First-principles data

r2SCAN on r2SCAN+rVV10 geometries run on clean Ru(0001) surface, surface Ru atom (bonded to H and 9 Ru, and to Si of the adsorbate; 0.1 Å above the adsorbate-free surface's top heavy atom; one of 2 alike) beside reacted SiH2(NMe2)2 (split into C4H13N2Si (on Ru) and H (on Ru)), coverage 0.99 × 10¹⁴ cm⁻² (remark: other products may be lower) finished: Bader charge of Ru (ground state) = -0.27 e, Bader charge of Ru (with the core hole, counting its charge) = -0.53 e, range of the initial-state Ru 3d5/2 shifts over the like atoms (highest less lowest) = 0.10 eV